Computed values

- underdense amorphous InGaZnO<sub>4</sub> of density 4.75 g/cm³, O atom (bonded to 2 In and 1 Zn; 3.76 Å from the defect) at an O vacancy holding two H (charge 0; as two H on metals; the missing O was bonded to 2 In, 1 Ga and 1 Zn; nearest metals In at 2.0 Å, Ga at 2.3 Å, In at 2.5 Å, Zn at 2.5 Å and Zn at 3.4 Å): LAK on r2SCAN geometries (remark: such values missed their lab check; a learned potential made the glass) ¹⁷O QCC (C_Q) 4.44 MHz
- amorphous indium gallium zinc oxide with an atomic ratio of In:Ga:Zn = 3:1:2, O atom (bonded to 2 In and 1 Ga; 3.03 Å from the defect) at an O vacancy holding one H (charge +1; as H on metal; the missing O was bonded to 2 In and 1 Ga; nearest metals Ga at 1.8 Å, In at 2.2 Å, In at 2.4 Å, Ga at 3.4 Å and Zn at 3.5 Å): LAK on r2SCAN geometries (remark: such values missed their lab check; a learned potential made the glass) ¹⁷O QCC (C_Q) 4.63 MHz
- In-Ga-O in the amorphous phase (In:Ga at. ratio 3:1), O atom (bonded to 3 In and 1 Ga; 3.50 Å from the defect) at an O vacancy holding one H (charge +1; as H on metal; the missing O was bonded to 1 In and 2 Ga; nearest metals Ga at 2.1 Å, In at 2.3 Å, Ga at 2.7 Å, Ga at 3.3 Å and In at 3.5 Å): HSE06 on r2SCAN geometries (remark: such values missed their lab check; a learned potential made the glass) ¹⁷O QCC (C_Q) -2.61 MHz
- amorphous indium gallium zinc oxide with an atomic ratio of In:Ga:Zn = 1:3:2, O atom (bonded to 1 Ga and 2 Zn at 1.87 to 1.91 Å), pristine structure from quench run 5: HSE06 on r2SCAN geometries (remark: such values missed their lab check; a learned potential made the glass) ¹⁷O QCC (C_Q) 5.06 MHz
- amorphous indium gallium zinc oxide with an atomic ratio of In:Ga:Zn = 2:1:1, O atom (bonded to 2 In and 2 Zn; 2.88 Å from the defect) at an O vacancy (charge +2; the missing O was bonded to 2 In and 1 Zn; nearest metals In at 2.2 Å, Zn at 2.4 Å, In at 2.4 Å, In at 3.1 Å and Zn at 3.2 Å): HSE06 on r2SCAN geometries (remark: such values missed their lab check; a learned potential made the glass) ¹⁷O QCC (C_Q) -2.82 MHz
- amorphous In-Ga-Zn oxide (In:Ga:Zn = 1:2:1), O atom (bonded to 3 Ga; 2.93 Å from the defect) at an O vacancy holding one H (charge +1; as H on metal; the missing O was bonded to 3 Ga; nearest metals Ga at 1.7 Å, Ga at 2.7 Å, Zn at 3.2 Å, Ga at 3.3 Å and Zn at 3.5 Å): LAK on r2SCAN geometries (remark: such values missed their lab check; a learned potential made the glass) ¹⁷O QCC (C_Q) 4.67 MHz
- a-In<sub>2</sub>O<sub>3</sub>, O atom (bonded to 4 In; 3.09 Å from the defect) at an O vacancy (charge 0; the missing O was bonded to 3 In; nearest metals In at 1.7 Å, In at 2.0 Å, In at 2.6 Å, In at 3.8 Å and In at 3.8 Å): LAK on r2SCAN geometries (remark: such values missed their lab check; a learned potential made the glass; it may ionize in a larger cell) ¹⁷O QCC (C_Q) 2.27 MHz
- amorphous indium gallium zinc oxide with an atomic ratio of In:Ga:Zn = 1:1:2, O atom (bonded to 2 Ga and 1 Zn at 1.83 to 2.00 Å), pristine structure from quench run 1: r²SCAN (remark: such values missed their lab check; a learned potential made the glass) ¹⁷O QCC (C_Q) 4.76 MHz, EFG tensor asymmetry 0.68
- In-Ga-O in the amorphous phase (In:Ga at. ratio 1:1), O atom (bonded to 2 In and 2 Ga at 1.89 to 2.21 Å), pristine structure from quench run 3: r²SCAN (remark: such values missed their lab check; a learned potential made the glass; the sign means little, as η is near 1) ¹⁷O QCC (C_Q) -0.92 MHz, EFG tensor asymmetry 0.95
- amorphous indium gallium zinc oxide with an atomic ratio of In:Ga:Zn = 4:2:3, O atom (bonded to 1 In, 2 Ga and 1 Zn; 3.00 Å from the defect) at an O vacancy (charge +2; the missing O was bonded to 1 In, 1 Ga and 1 Zn; nearest metals Zn at 2.0 Å, Ga at 2.5 Å, In at 2.5 Å, Zn at 3.2 Å and Ga at 3.6 Å): r²SCAN (remark: such values missed their lab check; a learned potential made the glass) ¹⁷O QCC (C_Q) -3.14 MHz, EFG tensor asymmetry 0.07